Computed values

formula; symmetry; case; functional; result; observed
ScRhP; P4/nmm, No. 129; -; r2SCAN; "ρ 6.33 g/cm³; energy relative to competing phases 153 meV/atom; cohesion energy 5.53 eV per atom; D(E_F) 0.69 per eV per atom"; -
CaNiScO4; P2_1/c, No. 14; -; r2SCAN+U; "ρ 4.53 g/cm³; energy relative to competing phases 46 meV/atom"; -
PtZn2; P6_3/mmc, No. 194; treated as non-magnetic; r2SCAN; "ρ 12.52 g/cm³; cohesion energy 3.29 eV per atom; D(E_F) 0.291 per eV per atom"; -
Cu3Fe2O6; Im-3m; -; r2SCAN+U; "ρ 4.85 g/cm³; energy relative to competing phases 115 meV/atom"; -
Mg2WSe5; Pnnm, No. 58; -; r2SCAN+rVV10; "ρ 4.32 g/cm³; energy relative to competing phases 344 meV/atom; cohesion energy 3.82 eV per atom"; -
FeNiAl2; P4/mmm, No. 123; -; r2SCAN; "ρ 5.88 g/cm³; energy relative to competing phases 14 meV/atom; cohesion energy 4.60 eV per atom; D(E_F) 0.35 per eV per atom"; -
CsGe; P-43n; -; r2SCAN; "ρ 4.19 g/cm³; energy relative to competing phases -164 meV/atom; cohesion energy 2.60 eV per atom"; density = 4.28 g/cm³ (cubic)
SrYO2; P-1, No. 2; -; r2SCAN; "ρ 4.35 g/cm³; energy relative to competing phases 71 meV/atom; cohesion energy 6.00 eV per atom; D(E_F) 0.14 per eV per atom"; -